Simulation summary

We ran r2SCAN meta-GGA on magnesium metaborate (#15) and found that its dω/dP of the highest-frequency phonon is 3.8 cm-1/GPa, its Grüneisen parameter γ_i of the highest-wavenumber mode is 0.53, its minimum of −∂ln ω_i/∂ln V over modes with ω_i ≥ 50 cm-1 is 0.25 and its bulk modulus (K) is 157 GPa.

We ran r²SCAN+rVV10 on In2SeS2 (I41md) and found that its dω/dP of the highest-frequency phonon is 9.8 cm-1/GPa, its Grüneisen parameter γ_i of the highest-wavenumber mode is 0.57, its minimum of −∂ln ω_i/∂ln V over modes with ω_i ≥ 50 cm-1 is -0.1 and its bulk modulus (K) is 20 GPa.

When Ba2Bi2O5 (P21/c) is calculated with r2SCAN meta-GGA, the dω/dP of the highest-frequency phonon is 5.7 cm-1/GPa, the Grüneisen parameter γ_i of the highest-wavenumber mode is 0.42, the minimum of −∂ln ω_i/∂ln V over modes with ω_i ≥ 50 cm-1 is -5.3 and the bulk modulus (K) is 44 GPa.

We ran r²SCAN+rVV10 on Er5Sb3 (#193) and found that its dω/dP of the highest-frequency phonon is 3.9 cm-1/GPa, its Grüneisen parameter γ_i of the highest-wavenumber mode is 1.66, its minimum of −∂ln ω_i/∂ln V over modes with ω_i ≥ 50 cm-1 is 0.4 and its bulk modulus (K) is 77 GPa.

We ran r2SCAN meta-GGA on potassium strontium carbonate fluoride (#187) and found that its dω/dP of the highest-frequency phonon is 5.3 cm-1/GPa, its Grüneisen parameter γ_i of the highest-wavenumber mode is 0.18, its minimum of −∂ln ω_i/∂ln V over modes with ω_i ≥ 50 cm-1 is -0.9 and its bulk modulus (K) is 50 GPa.

When strontium aluminum niobate (#225) is calculated with r2SCAN meta-GGA, the dω/dP of the highest-frequency phonon is 6.3 cm-1/GPa, the Grüneisen parameter γ_i of the highest-wavenumber mode is 1.38, the minimum of −∂ln ω_i/∂ln V over modes with ω_i ≥ 50 cm-1 is 0.7 and the bulk modulus (K) is 185 GPa.

When Ge2STe (#11) is calculated with r2SCAN meta-GGA, the dω/dP of the highest-frequency phonon is -2.4 cm-1/GPa, the Grüneisen parameter γ_i of the highest-wavenumber mode is -0.15, the minimum of −∂ln ω_i/∂ln V over modes with ω_i ≥ 50 cm-1 is -4.2 and the bulk modulus (K) is 18 GPa.

When AsFeGeO (#129) is calculated with r²SCAN+rVV10 (remark: In frozen waves, with the same functional and other k-points, the mode nearest to the one at 323 cm⁻¹ lies at 282, so that frequency is doubtful), the dω/dP of the highest-frequency phonon is 8.2 cm-1/GPa, the Grüneisen parameter γ_i of the highest-wavenumber mode is 0.54, the minimum of −∂ln ω_i/∂ln V over modes with ω_i ≥ 50 cm-1 is -0.75 and the bulk modulus (K) is 30 GPa.

When BaBi6O20P4 (#2) is calculated with r2SCAN meta-GGA, the dω/dP of the highest-frequency phonon is 6.3 cm-1/GPa, the Grüneisen parameter γ_i of the highest-wavenumber mode is 0.38 and the bulk modulus (K) is 63 GPa.

When Ga2O14P4Sr (#2) is calculated with r2SCAN meta-GGA, the dω/dP of the highest-frequency phonon is 2.1 cm-1/GPa, the Grüneisen parameter γ_i of the highest-wavenumber mode is 0.14, the minimum of −∂ln ω_i/∂ln V over modes with ω_i ≥ 50 cm-1 is 0.1 and the bulk modulus (K) is 82 GPa.

We ran r²SCAN+rVV10 on CdZnSe2 (I-42d) and found that its dω/dP of the highest-frequency phonon is 7.2 cm-1/GPa, its Grüneisen parameter γ_i of the highest-wavenumber mode is 1.99, its minimum of −∂ln ω_i/∂ln V over modes with ω_i ≥ 50 cm-1 is -0.7 and its bulk modulus (K) is 61 GPa.

We ran r2SCAN meta-GGA on Sc3GaO (Pm-3m) and found that its dω/dP of the highest-frequency phonon is 9.3 cm-1/GPa, its Grüneisen parameter γ_i of the highest-wavenumber mode is 2.02, its minimum of −∂ln ω_i/∂ln V over modes with ω_i ≥ 50 cm-1 is 0.8 and its bulk modulus (K) is 112 GPa.